DFT results

Crystal & System & Method & Result \\
\hline
aminated monoclinic HfO2(001), with 3.8 bridging NH2 and 3.8 bridging OH per nm², then modified (added HF: 5.7 per nm²) & recoil ejection of NH3 from the surface, kick along the outward normal to the group NH3 as a whole, which has no covalent bonds to the surface and whose N lies 0.73 Å below the highest atom, 1.06 nm² cell at 0 K, one trajectory after a recoil of 0.6074 eV & r²SCAN molecular dynamics & largest displacement in the slab (as the NH3 comes clear) 0.43 Å \\
OH,H-passivated GaAs(110) (1 OH per outermost Ga, 1 H per outermost As) & recoil ejection of AsH from the surface, kick along the outward normal to the group AsH as a whole, which has 3 As-Ga bonds to the surface and whose As lies 2.08 Å below the highest atom, 1.35 nm² cell at 0 K, one trajectory after a recoil of 8.669 eV & r²SCAN molecular dynamics & largest displacement in the slab (as the AsH comes clear) 0.89 Å \\
(100) germanium substrate, originally bare with buckled dimers in a p(2×2) pattern, that has taken up 12.5 × 10¹⁴ Br atoms cm⁻² & recoil ejection of GeBr2 from the surface, kick along the outward normal to the group GeBr2 as a whole, which has 2 Ge-Ge bonds to the surface and whose Ge lies 1.57 Å below the highest atom, 1.28 nm² cell at 0 K, one trajectory after a recoil of 3.29 eV & r²SCAN molecular dynamics & largest displacement in the slab (as the GeBr2 comes clear) 1.85 Å \\
(100) silicon substrate, originally bare with buckled dimers in a p(2×2) pattern, that has taken up 10.2 × 10¹⁴ Br atoms cm⁻² & recoil ejection of SiBr3 from the surface, kick along the outward normal to the group SiBr3 as a whole, which has 1 Si-Si bond to the surface and whose Si lies 1.15 Å below the highest atom, 1.18 nm² cell at 0 K, one trajectory after a recoil of 2.69 eV & r²SCAN molecular dynamics & largest displacement in the slab (as the SiBr3 comes clear) 0.41 Å \\